{"formula": "ferroelectric orthorhombic HfO2", "case": "C–Sc defect pair (C_O–Sc_Hf), charge 0, spin 1/2, on the O site with 3 Hf at a mean 2.10 Å, about C1 symmetry, nucleus: Hf with 6 O at 2.08 to 2.31 Å and 1 C at 2.35 Å, 2.35 Å from the atom with the most spin", "xc": "PBEsol on HSE06 geometries", "remark": "this charge is never the stable one; the electron may be partly the host's own", "net spin on the atom (in its Voronoi cell) [electrons]": 0.066}
{"formula": "4H-SiC", "case": "C–C defect pair (C_Si–C_Si), 4H polytype, charge +1, spin 1/2, on the quasi-cubic site of Si and the quasi-cubic site of Si, about C1 symmetry, nucleus: Si with 4 C at 1.88 to 1.92 Å, 4.29 Å from the atom with the most spin", "xc": "DFT-HSE06", "net spin on the atom (in its Voronoi cell) [electrons]": 0.014, "net s spin on the atom (in its PAW sphere) [electrons]": 0.002, "net p spin on the atom (in its PAW sphere) [electrons]": 0.007, "net d spin on the atom (in its PAW sphere) [electrons]": 0.001}
{"formula": "alpha-Al2O3", "sg": "R-3c", "case": "Hf–La defect pair (Hf_Al–La_Al), charge +2, spin 1/2, about C1 symmetry, nucleus: Hf with 6 O at 1.99 to 2.08 Å, part of the defect, 5.39 Å from the atom with the most spin", "xc": "PBEsol on HSE06 geometries", "net spin on the atom (in its Voronoi cell) [electrons]": 0.000}
{"formula": "cubic Y2O3", "case": "Hf–Hf defect pair (Hf_Y–Hf_Y), charge -1, spin 1/2, on the Y site with 6 O at a mean 2.28 Å and the Y site with 6 O at a mean 2.28 Å, about C1 symmetry, nucleus: Hf with 6 O at 2.01 to 2.20 Å, part of the defect, 3.45 Å from the atom with the most spin", "xc": "r2SCAN on HSE06 geometries", "net spin on the atom (in its Voronoi cell) [electrons]": 0.002}
{"formula": "wurtzite GaN", "case": "Fe–Mg defect pair (Fe_Ga–Mg_Ga), charge -1, spin 5/2, about Cs symmetry, nucleus: Fe with 4 N at 1.92 to 1.98 Å, part of the defect and with the most spin", "xc": "PBEsol on HSE06 geometries", "net spin on the atom (in its Voronoi cell) [electrons]": 3.810}
{"formula": "A-type La2O3", "case": "Si–vacancy defect pair (Si_La–v_O), charge +2, spin 1/2, on the O site with 6 La at a mean 2.73 Å, about Cs symmetry, nucleus: La with 7 O at 2.35 to 2.85 Å, 3.81 Å from the atom with the most spin, mean of 2 alike", "xc": "PBEsol on HSE06 geometries", "net spin on the atom (in its Voronoi cell) [electrons]": 0.002}
{"formula": "Si-I", "case": "Te–O defect pair (Te_Si–O_i), charge +1, spin 1/2, about Cs symmetry, nucleus: Si with 4 Si at 2.35 to 2.36 Å, 5.75 Å from the atom with the most spin, mean of 2 alike, the lower in isotropic coupling's size of 2 such", "xc": "DFT-HSE06", "remark": "probably depends on the cell's size", "net spin on the atom (in its Voronoi cell) [electrons]": 0.009, "net s spin on the atom (in its PAW sphere) [electrons]": 0.002, "net p spin on the atom (in its PAW sphere) [electrons]": 0.002}
{"formula": "wurtzite AlN", "sg": "P63mc", "case": "Ge on Al's site next to O on N's site, charge +1, spin 1/2, about Cs symmetry, nucleus: Al with 4 N at 1.87 to 1.90 Å, 3.09 Å from the atom with the most spin, mean of 2 alike", "xc": "PBEsol on HSE06 geometries", "remark": "this charge is never the stable one", "net spin on the atom (in its Voronoi cell) [electrons]": 0.013}
{"formula": "β-Si3N4", "case": "Re incorporated on the Si sublattice (Re_Si), charge +1, spin 1, about Cs symmetry, nucleus: Si with 4 N at 1.71 to 1.75 Å, 3.15 Å from the atom with the most spin", "xc": "PBEsol on HSE06 geometries", "net spin on the atom (in its Voronoi cell) [electrons]": 0.010}
{"formula": "diamond-cubic Ge", "sg": "Fd-3m", "case": "N–O defect pair (N_Ge–O_i), at the measured lattice, charge 0, spin 1/2, about C1 symmetry, nucleus: Ge with 3 Ge at 2.45 Å, with the most spin", "xc": "DFT-HSE06", "net spin on the atom (in its Voronoi cell) [electrons]": 0.473, "net s spin on the atom (in its PAW sphere) [electrons]": 0.055, "net p spin on the atom (in its PAW sphere) [electrons]": 0.217, "net d spin on the atom (in its PAW sphere) [electrons]": -0.002}
{"formula": "monoclinic ZrO2", "sg": "P2_1/c", "case": "La–Nb defect pair (La_Zr–Nb_Zr), charge -1, spin 1/2, about C1 symmetry, nucleus: O with 3 Zr at 2.08 to 2.35 Å, 1 Nb at 2.25 Å and 1 O at 2.39 Å, 2.25 Å from the atom with the most spin", "xc": "r2SCAN on HSE06 geometries", "net spin on the atom (in its Voronoi cell) [electrons]": 0.028}
{"formula": "ordered Hf0.5Zr0.5O2", "sg": "Pc", "case": "Ta–H defect pair (Ta_Hf–H_i), polar orthorhombic phase, Hf and Zr in alternate (001) planes, charge -1, spin 1/2, about C1 symmetry, nucleus: Ta with 1 H at 1.82 Å and 7 O at 2.01 to 2.75 Å, part of the defect and with the most spin", "xc": "DD-PBE0 on HSE06 geometries", "net spin on the atom (in its Voronoi cell) [electrons]": 0.653}
{"formula": "zinc-blende GaP", "sg": "F-43m", "case": "O–Te defect pair (O_P–Te_P), charge +1, spin 1/2, about C1 symmetry, nucleus: Ga with 4 P at 2.36 Å, 3.87 Å from the atom with the most spin, the lower in isotropic coupling's size of 2 such", "xc": "PBEsol on HSE06 geometries", "remark": "this charge is never the stable one", "net spin on the atom (in its Voronoi cell) [electrons]": 0.021}
{"formula": "zinc-blende Si0.5Ge0.5", "sg": "F-43m", "case": "Y incorporated on the Si sublattice (Y_Si), an ordered alloy, charge 0, spin 1/2, about Cs symmetry, nucleus: Ge with 4 Si at 2.39 to 2.42 Å, 3.19 Å from the atom with the most spin, mean of 2 alike", "xc": "r2SCAN on HSE06 geometries", "remark": "sensitive to the k-mesh", "net spin on the atom (in its Voronoi cell) [electrons]": 0.017}
{"formula": "tetragonal HfSiO4", "sg": "I4_1/amd", "case": "Sb incorporated on the Hf sublattice (Sb_Hf), charge 0, spin 1/2, about D2d symmetry, nucleus: Hf with 8 O at 2.11 to 2.27 Å, 3.63 Å from the atom with the most spin, mean of 4 alike", "xc": "DFT-HSE06", "remark": "this charge is never the stable one", "net spin on the atom (in its Voronoi cell) [electrons]": -0.001, "net d spin on the atom (in its PAW sphere) [electrons]": -0.002}
{"formula": "quartz (SiO2)", "sg": "P3_221", "case": "F–S defect pair (F_O–S_O), charge 0, spin 1/2, about C1 symmetry, nucleus: F with 1 Si at 1.58 Å, part of the defect, 2.88 Å from the atom with the most spin", "xc": "r2SCAN on HSE06 geometries", "remark": "this charge is never the stable one", "net spin on the atom (in its Voronoi cell) [electrons]": 0.001}